Calculated properties

1. amorphous InGaZnO4 generated with a cooling rate of 270 K/ps, O atom (of those within 4 Å) whose 1s level changes most at an O vacancy (charge 0): r2SCAN ΔSCF (remark: not checked against measurements; a learned potential made the glass; some sites may ionize in a larger cell; some sites aren't minima in HSE06; some sites include a lasting rearrangement of the glass) core-level O 1s binding-energy shift (relative to its element's mean in the defect-free film, mean over the 3 sites where it's bonded to 2 In and 2 Zn) -0.35 eV, core-level O 1s binding-energy shift (relative to its element's mean in the defect-free film, mean over the 4 sites where it's bonded to 3 In) -0.76 eV, core-level O 1s binding-energy shift (relative to its element's mean in the defect-free film, mean over the 3 sites where it's bonded to 1 In, 1 Ga and 1 Zn) 0.19 eV